Calculated properties

Task: estimate the rev-vdW-DF2 result for Rh(acac)(cod) adsorbed on Rh(111) precovered with 2.5 CH3 per nm² (1.57 nm² cell, acac: acetylacetonate, cod: 1,5-cyclooctadiene) (remark: the layer rearranges into a higher form than its reference, and a lower one may exist; the search may have missed a lower arrangement of the layer).
Answer: shortest Rh_ads–Rh_surf distance 3.03 angstrom, minimum bond length from adsorbed-species carbon to surface rhodium 2.15 angstrom, minimum bond length from adsorbed-species oxygen to surface rhodium 2.09 angstrom, maximum C–C bond distance in the adsorbate 1.54 angstrom, maximum Rh–O bond distance in the adsorbate 2.12 angstrom and maximum C–O bond distance in the adsorbate 1.39 angstrom